Computed values

Compound	Space group	Case	Functional	Remark	Result	experimental value
diamond-cubic Ge	Fd3̄m	Na in an interstitial position, N_defect = 1e20 cm^-3, charge state +1, free-carrier scattering omitted	PBEsol (partly with r2SCAN force constants) + T-matrix and Boltzmann transport	the same calculation in r2SCAN missed its lab check on dopants that give free carriers; the host's gap nearly or wholly closes in this functional	lattice thermal conductivity at 200 K 60.3 W/(m K); lattice thermal conductivity at 400 K 30.0 W/(m K); lattice thermal conductivity at 600 K 19.6 W/(m K)	-
cubic In₂O₃	-	Fe in an interstitial position, charge state +3, 5 unpaired electrons, free-carrier scattering neglected, defect concentration 1 × 10²⁰ cm⁻³	PBEsol (partly with r2SCAN force constants) + T-matrix and Boltzmann transport	the same calculation in r2SCAN missed its lab check on dopants that give free carriers; the defect's scattering is probably a little low; leaves out scattering by the defect's spin or reorientation; rough, as an atom is too loosely held to be harmonic	lattice thermal conductivity at 200 K 7.33 W/(m K); lattice thermal conductivity at 400 K 5.00 W/(m K); lattice thermal conductivity at 600 K 3.95 W/(m K)	-
alpha-Al₂O₃	-	C atom occupying an Al lattice site, 1×10²⁰ cm⁻³ neutral defects, each with 1 unpaired electron and carbon relaxed off-center, averaged over crystal directions	r2SCAN + T-matrix and Boltzmann transport	this method missed its lab check; leaves out scattering by the defect's spin or reorientation	lattice thermal conductivity at 200 K 59.1 W/(m K); lattice thermal conductivity at 400 K 23.8 W/(m K); lattice thermal conductivity at 600 K 15.8 W/(m K)	-
4H-SiC	P63mc	Mg on C's site, 4H polytype, quasi-cubic (k) C site, charge +2, 2 unpaired electrons, Mg relaxed off the site, no free-carrier scattering, 1e20 defects/cm³, averaged over directions	PBEsol (partly with r2SCAN force constants) + T-matrix and Boltzmann transport	the same calculation in r2SCAN missed its lab check on dopants that give free carriers; the defect's scattering is probably a little low; leaves out scattering by the defect's spin or reorientation; may not be converged in the phonon mesh; from a small supercell, whose images affect the defect strongly	lattice thermal conductivity at 200 K 218 W/(m K); lattice thermal conductivity at 400 K 108 W/(m K); lattice thermal conductivity at 600 K 78.1 W/(m K)	-
zinc-blende GeSi	F-43m	Zr on Si's site, ordered model, neutral, Zr relaxed off the site, 1e20 defects/cm³	PBEsol (partly with r2SCAN force constants) + T-matrix and Boltzmann transport	the same calculation in r2SCAN missed its lab check; from a small supercell, whose images affect the defect strongly; the real, disordered material conducts heat much less well	lattice thermal conductivity at 200 K 45.4 W/(m K); lattice thermal conductivity at 400 K 26.7 W/(m K); lattice thermal conductivity at 600 K 20.1 W/(m K)	-
wurtzite GaN	P6₃mc	Cd atom occupying a Ga lattice site, defects of charge -1 at 1×10²⁰ cm⁻³, no scattering by free electrons or holes, mean over crystal directions	PBEsol (partly with r2SCAN force constants) + T-matrix and Boltzmann transport	the same calculation in r2SCAN missed its lab check on dopants that give free carriers; the defect's scattering is probably a little low	lattice thermal conductivity at 200 K 173 W/(m K); lattice thermal conductivity at 400 K 91.7 W/(m K); lattice thermal conductivity at 600 K 64.6 W/(m K)	-
C	Fd-3m	Al on C's site, charge -1, no free-carrier scattering, 1e20 defects/cm³	r2SCAN + T-matrix and Boltzmann transport	this method missed its lab check on dopants that give free carriers	lattice thermal conductivity at 200 K 1650 W/(m K); lattice thermal conductivity at 400 K 583 W/(m K); lattice thermal conductivity at 600 K 457 W/(m K)	-
zinc-blende GaAs	F4̄3m	Ge atom occupying a Ga lattice site, N_defect = 1e20 cm^-3, charge state +1, free-carrier scattering omitted	r2SCAN + T-matrix and Boltzmann transport	this method missed its lab check on dopants that give free carriers; the defect's scattering is probably a little low	lattice thermal conductivity at 200 K 63.6 W/(m K); lattice thermal conductivity at 400 K 29.1 W/(m K); lattice thermal conductivity at 600 K 18.3 W/(m K)	-
zinc-blende InAs	F-43m	F on As's site, charge +2, F relaxed off the site, no free-carrier scattering, 1e20 defects/cm³	HSE06 (partly with r2SCAN force constants) + T-matrix and Boltzmann transport	the same calculation in r2SCAN missed its lab check on dopants that give free carriers; the defect's scattering is probably a little low	lattice thermal conductivity at 200 K 12.1 W/(m K); lattice thermal conductivity at 400 K 7.46 W/(m K); lattice thermal conductivity at 600 K 5.49 W/(m K)	-
2H-AlN	-	O atom occupying a N lattice site, defects of charge +1 at 1×10²⁰ cm⁻³, no scattering by free electrons or holes, mean over crystal directions	r2SCAN + T-matrix and Boltzmann transport	this method missed its lab check on dopants that give free carriers; the defect's scattering is probably a little low	lattice thermal conductivity at 200 K 583 W/(m K); lattice thermal conductivity at 400 K 200 W/(m K); lattice thermal conductivity at 600 K 122 W/(m K)	-
zinc-blende AlSb	-	P atom occupying a Sb lattice site, uncharged defects, concentration 1×10^20 cm^-3	r2SCAN + T-matrix and Boltzmann transport	this method missed its lab check	lattice thermal conductivity at 200 K 43.2 W/(m K); lattice thermal conductivity at 400 K 24.1 W/(m K); lattice thermal conductivity at 600 K 16.8 W/(m K)	-
beta-Ga₂O₃	-	directionally averaged	PBEsol (partly with r2SCAN force constants) + Boltzmann transport (3- and 4-phonon and isotope scattering)	not checked against measurements	lattice thermal conductivity at 200 K 28.7 W/(m K); lattice thermal conductivity at 300 K 17.0 W/(m K); lattice thermal conductivity at 400 K 12.2 W/(m K); lattice thermal conductivity at 600 K 7.81 W/(m K)	thermal conductivity 21 W/(m K) (β)
zincite (ZnO)	-	Al atom occupying a Zn lattice site, defects of charge +1 at 1×10²⁰ cm⁻³, no scattering by free electrons or holes, mean over crystal directions	r2SCAN + T-matrix and Boltzmann transport	this method missed its lab check on dopants that give free carriers; the defect's scattering is probably a little low	lattice thermal conductivity at 200 K 62.8 W/(m K); lattice thermal conductivity at 400 K 28.8 W/(m K); lattice thermal conductivity at 600 K 18.0 W/(m K)	-
zinc-blende AlP	-	As atom occupying an Al lattice site, uncharged defects, concentration 1×10^20 cm^-3	r2SCAN + T-matrix and Boltzmann transport	this method missed its lab check	lattice thermal conductivity at 200 K 49.2 W/(m K); lattice thermal conductivity at 400 K 30.6 W/(m K); lattice thermal conductivity at 600 K 22.6 W/(m K)	-
rutile SnO2	P42/mnm	B on Sn's site, charge -1, B relaxed off the site, like an interstitial beside a vacancy, no free-carrier scattering, 1e20 defects/cm³, averaged over directions	PBEsol (partly with r2SCAN force constants) + T-matrix and Boltzmann transport	the same calculation in r2SCAN missed its lab check on dopants that give free carriers; the defect's scattering is probably a little low	lattice thermal conductivity at 200 K 31.4 W/(m K); lattice thermal conductivity at 400 K 18.0 W/(m K); lattice thermal conductivity at 600 K 12.7 W/(m K)	-
diamond cubic Si	-	B in an interstitial position, N_defect = 1e20 cm^-3, charge state +1, free-carrier scattering omitted	r2SCAN + T-matrix and Boltzmann transport	this method missed its lab check on dopants that give free carriers	lattice thermal conductivity at 200 K 192 W/(m K); lattice thermal conductivity at 400 K 83.6 W/(m K); lattice thermal conductivity at 600 K 54.7 W/(m K)	-